DFT results

- low-density a-InGaZnO4 (ρ = 5.53 g/cm³), O atom (bonded to 2 In and 1 Ga at 1.86 to 2.10 Å) (the higher in coupling of 2 such), defect-free, quenched sample 7: r²SCAN (remark: such values missed their lab check; a learned potential made the glass) quadrupole coupling C_Q of ¹⁷O 6.67 MHz, field-gradient asymmetry η 0.49
- amorphous indium gallium zinc oxide with an atomic ratio of In:Ga:Zn = 1:3:6, O atom (bonded to 1 Ga and 3 Zn; 3.97 Å from the defect) at interstitial H (charge -1; as a hydroxyl; nearest metals Ga at 2.4 Å, Zn at 2.5 Å, Zn at 2.6 Å, Zn at 2.7 Å and Ga at 2.9 Å): HSE06 on r²SCAN geometries (remark: such values missed their lab check; a learned potential made the glass; metals trap two of the electrons, and in HSE06 such forms are almost never as stable as charge +1; includes a lasting rearrangement of the glass) quadrupole coupling C_Q of ¹⁷O 2.98 MHz
- amorphous indium gallium zinc oxide with an atomic ratio of In:Ga:Zn = 2:2:1, O atom (bonded to 1 Ga and 2 Zn; 3.84 Å from the defect) at interstitial H (charge +1; as a hydroxyl; nearest metals Ga at 2.5 Å, Ga at 2.5 Å, In at 2.6 Å, Ga at 2.7 Å and In at 3.1 Å): LAK on r²SCAN geometries (remark: such values missed their lab check; a learned potential made the glass) quadrupole coupling C_Q of ¹⁷O 4.93 MHz
- amorphous indium gallium zinc oxide with an atomic ratio of In:Ga:Zn = 1:1:4, O atom (bonded to 1 Ga and 3 Zn at 1.86 to 2.14 Å), defect-free, quenched sample 3: LAK on r²SCAN geometries (remark: such values missed their lab check; a learned potential made the glass) quadrupole coupling C_Q of ¹⁷O -2.32 MHz
- indium gallium oxide (amorphous, 3 In per 1 Ga), O atom (bonded to 3 In; 3.32 Å from the defect) at an O vacancy holding one H (charge +1; as H on metal; the missing O was bonded to 3 In and 1 Ga; nearest metals Ga at 1.7 Å, In at 2.2 Å, In at 2.5 Å, Ga at 3.3 Å and In at 3.4 Å): HSE06 on r²SCAN geometries (remark: such values missed their lab check; a learned potential made the glass) quadrupole coupling C_Q of ¹⁷O 5.87 MHz
- amorphous indium gallium zinc oxide with an atomic ratio of In:Ga:Zn = 4:2:3, O atom (bonded to 1 In, 2 Ga and 1 Zn; to 1 In and 2 Ga without the defect; 3.91 Å from the defect) at interstitial H (charge +1; as a hydroxyl; nearest metals Zn at 2.5 Å, Zn at 2.7 Å, Zn at 2.8 Å, In at 2.9 Å and Ga at 3.6 Å): r²SCAN (remark: such values missed their lab check; a learned potential made the glass) quadrupole coupling C_Q of ¹⁷O -4.67 MHz, field-gradient asymmetry η 0.26
- amorphous indium gallium zinc oxide with an atomic ratio of In:Ga:Zn = 5:1:3, O atom (bonded to 1 In, 1 Ga and 1 Zn; 4.00 Å from the defect) at interstitial H (charge +1; as a hydroxyl; nearest metals In at 2.6 Å, Zn at 2.6 Å, In at 2.6 Å, In at 2.6 Å and In at 2.7 Å): HSE06 on r²SCAN geometries (remark: such values missed their lab check; a learned potential made the glass) quadrupole coupling C_Q of ¹⁷O 5.73 MHz
- amorphous indium gallium zinc oxide with an atomic ratio of In:Ga:Zn = 2:1:1, O atom (bonded to 4 In; 3.27 Å from the defect) at an O vacancy holding one H (charge -1; as H on metal; the missing O was bonded to 1 In, 1 Ga and 1 Zn; nearest metals Zn at 1.9 Å, In at 2.2 Å, Ga at 2.4 Å, Ga at 3.0 Å and Ga at 3.4 Å): LAK on r²SCAN geometries (remark: such values missed their lab check; a learned potential made the glass; metals trap two of the electrons, and in HSE06 such forms are almost never as stable as charge +1; includes a lasting rearrangement of the glass) quadrupole coupling C_Q of ¹⁷O -1.43 MHz
- indium zinc oxide (amorphous, 1 In per 3 Zn), O atom (bonded to 2 In and 2 Zn; 3.39 Å from the defect) at an O vacancy holding two H (charge +2; as one H on metal and a hydroxyl; the missing O was bonded to 1 In and 3 Zn; nearest metals Zn at 1.9 Å, Zn at 1.9 Å, In at 2.4 Å, Zn at 2.5 Å and Zn at 3.0 Å): r²SCAN (remark: such values missed their lab check; a learned potential made the glass; the sign means little, as η is near 1) quadrupole coupling C_Q of ¹⁷O 2.04 MHz, field-gradient asymmetry η 0.98
- amorphous indium gallium zinc oxide with an atomic ratio of In:Ga:Zn = 3:1:2, O atom (bonded to 2 In, 1 Ga and 1 Zn at 1.92 to 2.12 Å), defect-free, quenched sample 7: HSE06 on r²SCAN geometries (remark: such values missed their lab check; a learned potential made the glass) quadrupole coupling C_Q of ¹⁷O -1.02 MHz
- amorphous indium gallium zinc oxide with an atomic ratio of In:Ga:Zn = 5:1:6, O atom (bonded to 3 In and 1 Zn; to 4 In and 1 Zn without the defect; 3.42 Å from the defect) at an O vacancy (charge +2; the missing O was bonded to 4 In; nearest metals In at 1.8 Å, In at 2.2 Å, In at 2.2 Å, In at 2.8 Å and In at 3.6 Å): r²SCAN (remark: such values missed their lab check; a learned potential made the glass; includes a lasting rearrangement of the glass) quadrupole coupling C_Q of ¹⁷O 1.72 MHz, field-gradient asymmetry η 0.89
- indium zinc oxide (amorphous, 1 In per 5 Zn), O atom (bonded to 2 In and 2 Zn; 2.83 Å from the defect) at an O vacancy holding two H (charge +2; as one H on metal and a hydroxyl; the missing O was bonded to 3 In; nearest metals In at 2.1 Å, In at 2.2 Å, In at 2.9 Å, Zn at 3.5 Å and In at 3.6 Å): r²SCAN (remark: such values missed their lab check; a learned potential made the glass; the sign means little, as η is near 1) quadrupole coupling C_Q of ¹⁷O -1.88 MHz, field-gradient asymmetry η 0.92
- amorphous indium gallium zinc oxide with an atomic ratio of In:Ga:Zn = 10:1:1, O atom (bonded to 3 In and 1 Zn; 3.36 Å from the defect) at interstitial H (charge -1; as H on metal; nearest metals In at 1.8 Å, In at 2.0 Å, Ga at 3.2 Å, In at 3.3 Å and Zn at 3.5 Å): LAK on r²SCAN geometries (remark: such values missed their lab check; a learned potential made the glass; usually not the lowest form at this charge) quadrupole coupling C_Q of ¹⁷O 1.51 MHz
- amorphous In-Zn oxide (In:Zn = 1:1), O atom (bonded to 1 In and 2 Zn; 3.06 Å from the defect) at an O vacancy holding one H (charge -1; as H on metal; the missing O was bonded to 1 In and 3 Zn; nearest metals Zn at 1.8 Å, Zn at 2.1 Å, In at 2.2 Å, Zn at 2.4 Å and Zn at 3.3 Å): LAK on r²SCAN geometries (remark: such values missed their lab check; a learned potential made the glass; it may ionize in a larger cell; metals trap two of the electrons, and in HSE06 such forms are almost never as stable as charge +1) quadrupole coupling C_Q of ¹⁷O 4.40 MHz
- indium gallium oxide (amorphous, 1 In per 1 Ga), O atom (bonded to 2 In and 1 Ga; 3.91 Å from the defect) at interstitial H (charge -1; as a hydroxyl; nearest metals Ga at 2.3 Å, In at 2.5 Å, In at 2.8 Å, In at 3.1 Å and In at 3.4 Å): LAK on r²SCAN geometries (remark: such values missed their lab check; a learned potential made the glass; metals trap two of the electrons, and in HSE06 such forms are almost never as stable as charge +1; includes a lasting rearrangement of the glass) quadrupole coupling C_Q of ¹⁷O 2.82 MHz
- amorphous-phase Ga2O3, O atom (bonded to 4 Ga; to 3 Ga without the defect; 2.87 Å from the defect) at an O vacancy (charge +2; the missing O was bonded to 3 Ga; nearest metals Ga at 2.4 Å, Ga at 2.5 Å, Ga at 2.6 Å, Ga at 3.5 Å and Ga at 3.5 Å): LAK on r²SCAN geometries (remark: such values missed their lab check; a learned potential made the glass; includes a lasting rearrangement of the glass) quadrupole coupling C_Q of ¹⁷O 2.67 MHz